{"formula": "trigonal Am₂ClO₂", "sg": "P3̄m1", "xc": "r2SCAN", "Cl 3p orbital occupancy per atom": 5.3, "mean energy of the filled chlorine 3p states measured from the Fermi level [eV]": -5.77}
{"formula": "monoclinic Au₆Hf₂Ru", "sg": "C2/m", "xc": "r2SCAN", "Hf 5d orbital occupancy per atom": 3.0, "mean energy of the filled hafnium 5d states measured from the Fermi level [eV]": -3.43, "Ru 4d orbital occupancy per atom": 7.6, "mean energy of the filled ruthenium 4d states measured from the Fermi level [eV]": -2.29, "Au 5d orbital occupancy per atom": 9.6, "mean energy of the filled gold 5d states measured from the Fermi level [eV]": -5.06}
{"formula": "monoclinic CaIn₉Mg₃", "sg": "C2/m", "xc": "r2SCAN", "In 5s orbital occupancy per atom": 1.4, "mean energy of the filled indium 5s states measured from the Fermi level [eV]": -5.08, "In 5p orbital occupancy per atom": 2.2, "mean energy of the filled indium 5p states measured from the Fermi level [eV]": -3.24}
{"formula": "monoclinic In₃IrSr", "sg": "P2₁/m", "xc": "r2SCAN", "Ir 5d orbital occupancy per atom": 8.3, "mean energy of the filled iridium 5d states measured from the Fermi level [eV]": -2.27, "In 5s orbital occupancy per atom": 1.2, "mean energy of the filled indium 5s states measured from the Fermi level [eV]": -5.53, "In 5p orbital occupancy per atom": 2.2, "mean energy of the filled indium 5p states measured from the Fermi level [eV]": -2.87}
{"formula": "ScPd4Ag3", "sg": "I4/mmm", "xc": "r2SCAN", "Sc 3d orbital occupancy per atom": 1.7, "mean energy of the filled scandium 3d states measured from the Fermi level [eV]": -2.92, "Pd 4d orbital occupancy per atom": 9.4, "mean energy of the filled palladium 4d states measured from the Fermi level [eV]": -2.67, "Ag 4d orbital occupancy per atom": 9.8, "mean energy of the filled silver 4d states measured from the Fermi level [eV]": -4.70}
{"formula": "stannite-type CoCu₂GeS₄", "xc": "r2SCAN", "Ge 4p orbital occupancy per atom": 2.2, "S 3p orbital occupancy per atom": 4.8, "centre of gravity of the occupied S 3p states with respect to the top of the valence band [eV]": -4.34}
{"formula": "rhombohedral Ca₂CdO₆Os", "sg": "R3", "xc": "r2SCAN", "Cd 4d orbital occupancy per atom": 9.9, "mean energy of the filled cadmium 4d states measured from the Fermi level [eV]": -7.77, "Os 5d orbital occupancy per atom": 5.0, "mean energy of the filled osmium 5d states measured from the Fermi level [eV]": -5.24, "O 2p orbital occupancy per atom": 5.1, "mean energy of the filled oxygen 2p states measured from the Fermi level [eV]": -3.52}
{"formula": "monoclinic C₁₃H₁₄Cl₂N₂Pb", "sg": "P2₁/m", "xc": "r²SCAN+rVV10", "Pb 6p orbital occupancy per atom": 1.0, "centre of gravity of the occupied Pb 6p states with respect to the top of the valence band [eV]": -2.34, "C 2p orbital occupancy per atom": 2.8, "centre of gravity of the occupied C 2p states with respect to the top of the valence band [eV]": -4.86, "Cl 3p orbital occupancy per atom": 5.6, "centre of gravity of the occupied Cl 3p states with respect to the top of the valence band [eV]": -1.59}
{"formula": "hexagonal Au₂Ga₃Mg₃Pd", "sg": "P6̄2m", "xc": "r2SCAN", "Pd 4d orbital occupancy per atom": 9.3, "mean energy of the filled palladium 4d states measured from the Fermi level [eV]": -3.80, "Au 5d orbital occupancy per atom": 9.7, "mean energy of the filled gold 5d states measured from the Fermi level [eV]": -5.32, "Ga 4s orbital occupancy per atom": 1.4, "mean energy of the filled gallium 4s states measured from the Fermi level [eV]": -6.39}
{"formula": "tetragonal CeGe₃Rh", "sg": "I4mm", "xc": "r2SCAN", "Ge 4s orbital occupancy per atom": 1.4, "mean energy of the filled germanium 4s states measured from the Fermi level [eV]": -8.73, "Ge 4p orbital occupancy per atom": 2.6, "mean energy of the filled germanium 4p states measured from the Fermi level [eV]": -3.55}
{"formula": "orthorhombic Bi₂PtTe", "sg": "Pnma", "xc": "r²SCAN+rVV10", "Te 5s orbital occupancy per atom": 1.9, "mean energy of the filled tellurium 5s states measured from the Fermi level [eV]": -11.71, "Te 5p orbital occupancy per atom": 4.3, "mean energy of the filled tellurium 5p states measured from the Fermi level [eV]": -3.33}
{"formula": "tetragonal MnPtTi₂", "sg": "P4/mmm", "xc": "r2SCAN", "Ti 3d orbital occupancy per atom": 2.9, "mean energy of the filled titanium 3d states measured from the Fermi level [eV]": -2.55, "Mn 3d orbital occupancy per atom": 6.0, "mean energy of the filled manganese 3d states measured from the Fermi level [eV]": -1.85, "Pt 5d orbital occupancy per atom": 8.9, "mean energy of the filled platinum 5d states measured from the Fermi level [eV]": -4.58}
{"formula": "orthorhombic Al₃La₄Si", "sg": "Pmm2", "xc": "r2SCAN", "Si 3p orbital occupancy per atom": 3.0, "mean energy of the filled silicon 3p states measured from the Fermi level [eV]": -2.12}
{"formula": "orthorhombic B₂GaNi₅", "sg": "Immm", "xc": "r2SCAN", "B 2p orbital occupancy per atom": 2.7, "mean energy of the filled boron 2p states measured from the Fermi level [eV]": -4.78}
{"formula": "NdZnPO", "sg": "R-3m", "xc": "r2SCAN", "O 2p orbital occupancy per atom": 4.8, "centre of gravity of the occupied O 2p states with respect to the top of the valence band [eV]": -4.08}
{"formula": "orthorhombic RuSbY", "sg": "Pnma", "xc": "r2SCAN", "Sb 5p orbital occupancy per atom": 3.4, "mean energy of the filled antimony 5p states measured from the Fermi level [eV]": -3.85}
{"formula": "triclinic Lu₃O₁₂Y₅", "sg": "P1", "xc": "r2SCAN", "O 2p orbital occupancy per atom": 4.9, "centre of gravity of the occupied O 2p states with respect to the top of the valence band [eV]": -1.71}
{"formula": "K3AgSe2", "sg": "R-3c", "xc": "r²SCAN+rVV10", "K 3p orbital occupancy per atom": 6.0, "centre of gravity of the occupied K 3p states with respect to the top of the valence band [eV]": -13.24, "Ag 4d orbital occupancy per atom": 9.8, "centre of gravity of the occupied Ag 4d states with respect to the top of the valence band [eV]": -3.33, "Se 4p orbital occupancy per atom": 5.2, "centre of gravity of the occupied Se 4p states with respect to the top of the valence band [eV]": -0.73}
{"formula": "trigonal Ac₃Co₂LiO₉", "sg": "P3̄m1", "xc": "r²SCAN+U", "O 2p orbital occupancy per atom": 4.8, "centre of gravity of the occupied O 2p states with respect to the top of the valence band [eV]": -2.11}
{"formula": "NaGeVSe3", "sg": "P21/m", "xc": "r²SCAN+rVV10", "Ge 4s orbital occupancy per atom": 1.7, "centre of gravity of the occupied Ge 4s states with respect to the top of the valence band [eV]": -7.51, "Ge 4p orbital occupancy per atom": 2.2, "V 3d orbital occupancy per atom": 3.7, "centre of gravity of the occupied V 3d states with respect to the top of the valence band [eV]": -2.00, "Se 4p orbital occupancy per atom": 4.7}
{"formula": "K2ZrO3", "sg": "Pnma", "xc": "r2SCAN", "K 3p orbital occupancy per atom": 6.0, "centre of gravity of the occupied K 3p states with respect to the top of the valence band [eV]": -12.02, "Zr 4d orbital occupancy per atom": 1.9, "centre of gravity of the occupied Zr 4d states with respect to the top of the valence band [eV]": -2.05, "O 2p orbital occupancy per atom": 5.0, "centre of gravity of the occupied O 2p states with respect to the top of the valence band [eV]": -1.20}
{"formula": "GdAg2", "sg": "I4/mmm", "xc": "r2SCAN", "Gd 5d orbital occupancy per atom": 2.4, "mean energy of the filled gadolinium 5d states measured from the Fermi level [eV]": -2.24, "Gd 4f orbital occupancy per atom": 7.0, "mean energy of the filled gadolinium 4f states measured from the Fermi level [eV]": -5.81, "Ag 4d orbital occupancy per atom": 9.7, "mean energy of the filled silver 4d states measured from the Fermi level [eV]": -5.15}
{"formula": "monoclinic Ag₂Al₂SeTe₃", "sg": "C2", "xc": "r²SCAN+rVV10", "Ag 4d orbital occupancy per atom": 9.9, "centre of gravity of the occupied Ag 4d states with respect to the top of the valence band [eV]": -3.55, "Al 3p orbital occupancy per atom": 1.8, "Te 5s orbital occupancy per atom": 1.7, "centre of gravity of the occupied Te 5s states with respect to the top of the valence band [eV]": -11.22, "Te 5p orbital occupancy per atom": 4.6}
{"formula": "Ra2AgF8", "sg": "Immm", "xc": "r2SCAN", "Ag 4d orbital occupancy per atom": 8.9, "centre of gravity of the occupied Ag 4d states with respect to the top of the valence band [eV]": -3.03, "F 2p orbital occupancy per atom": 5.6, "centre of gravity of the occupied F 2p states with respect to the top of the valence band [eV]": -1.98}